C₂H₆Zn [P2₁/c], at 8 GPa / HSE06+D3 / lowest optical phonon at the zone centre (negative if imaginary) 75.43 cm⁻¹
IrPt₂Sc₄Zn [R3̄m] / PET-OMAD-S (machine-learned potential) / elastic constant C44 36.43 GPa / Poisson's ratio (Hill average) 0.341 / longitudinal speed of sound in a polycrystal 4.343 km/s / transverse speed of sound in a polycrystal 2.131 km/s / elastic Debye temperature 276.4 K
HfFe2Al [Fm-3m] / HSE06 / theoretical band gap 0.00 eV
MoSe2 [C2/m], at 0.5 GPa / rVV10 / volume 21.4 Å³/atom
AgCrTe₂ [R3̄m] / PET-OMat-S (machine-learned potential) (remark: without LO-TO splitting) / highest zone-center phonon frequency 240 cm-1
MgCoC4N4Se4 [I-4] / r²SCAN (remark: doubtful: it includes the strain energy of another functional's geometry) / formation energy 0.04 eV/atom
CdHgZn2S4 [I-42m], -1% uniaxial strain along [001] / PET-MAD-S 1.6 (machine-learned potential) / energy relative to the unstrained cell 0.230 meV/atom / uniaxial stress, positive in tension -0.338 GPa
Bi2SbS4 [Imma], +2% uniaxial strain along [100], other dimensions held / BEEF-vdW / density of states within about 0.4 eV of the Fermi level 0.352 states/eV per atom